{"compound": "trigonal Sn₅PbTe₆", "space_group": "P-31m", "method": "r2SCAN", "density of states N(E) averaged over approximately EF ± 0.4 eV [states/eV per atom]": 0.176, "highest zone-center phonon frequency of the computed cell [1/cm]": 129.4, "mixing energy relative to PbTe and SnTe in the P63/mmc structure [meV/atom]": 1.770}
{"compound": "V5Cr", "space_group": "Cmmm", "method": "LDA", "density of states N(E) averaged over approximately EF ± 0.4 eV [states/eV per atom]": 1.397}
{"compound": "cubic LiCoNiGe", "space_group": "F-43m", "method": "PBEsol", "density of states N(E) averaged over approximately EF ± 0.4 eV [states/eV per atom]": 0.539, "highest zone-center phonon frequency of the computed cell [1/cm]": 492.9, "mixing energy relative to LiCo₂Ge and LiNi₂Ge in the Fm-3m structure [meV/atom]": -3.023}
{"compound": "cubic In₄Bi₃N", "space_group": "P-43m", "method": "HSE06", "density of states N(E) averaged over approximately EF ± 0.4 eV [states/eV per atom]": 0.397}
{"compound": "triclinic HfZrTiTe₅S", "space_group": "P1", "method": "r²SCAN+D3(BJ)", "density of states N(E) averaged over approximately EF ± 0.4 eV [states/eV per atom]": 0.350, "highest zone-center phonon frequency of the computed cell [1/cm]": 289.4, "mixing energy relative to HfZrTiS₆ and HfZrTiTe₆ in the P312 structure [meV/atom]": 10.84}
{"compound": "orthorhombic TiV₃Rh₂Pt₂", "space_group": "Fmmm", "method": "GAM", "density of states N(E) averaged over approximately EF ± 0.4 eV [states/eV per atom]": 1.093, "mixing energy relative to V₂RhPt and Ti₂RhPt in the P4/mmm structure [meV/atom]": 15.41}
{"compound": "orthorhombic Pd₄Au", "space_group": "Fmmm", "method": "r2SCAN", "density of states N(E) averaged over approximately EF ± 0.4 eV [states/eV per atom]": 1.382, "highest zone-center phonon frequency of the computed cell [1/cm]": 204.4}
{"compound": "monoclinic HfZrSn₂Se₄Te₄", "space_group": "C2/m", "method": "r2SCAN", "density of states N(E) averaged over approximately EF ± 0.4 eV [states/eV per atom]": 0.165}
{"compound": "fluorite-type platinum dialuminide", "method": "HISS", "density of states N(E) averaged over approximately EF ± 0.4 eV [states/eV per atom]": 0.336}
{"compound": "orthorhombic Nb₃V₂Ge", "space_group": "Cmmm", "method": "BLYP", "density of states N(E) averaged over approximately EF ± 0.4 eV [states/eV per atom]": 1.042}
{"compound": "tetragonal La₂W₄Pb₃SiC₂", "space_group": "I4mm", "method": "LAK", "density of states N(E) averaged over approximately EF ± 0.4 eV [states/eV per atom]": 0.479}
{"compound": "SrPd2Sn", "space_group": "C2/m", "method": "PBEsol", "density of states N(E) averaged over approximately EF ± 0.4 eV [states/eV per atom]": 0.527, "highest zone-center phonon frequency of the computed cell [1/cm]": 196.4}